DFT results

Formula & Functional & Result \\
\hline
C hopping along NH(for O)-Ge(for Si⁴⁺)-NH(for O) at a Si(001)/SiO2 interface, model A (around 4: Si-O-Si 126° and 162°) at -1.0% strain & PET-MAD (a learned potential) & energy change in the hop 1.65 eV; migration barrier 2.61 eV \\
atomic oxygen on the V–V–Ru(0001) surface strained by -4.9% & PET-MAD (a learned potential) & O adsorption energy at 1/4 ML -6.24 eV; O adsorption energy from 1/4 to 1/2 ML -5.52 eV; O adsorption energy from 1/2 to 1 ML -4.45 eV; upright O vibration at 1/4 ML 557 cm⁻¹ \\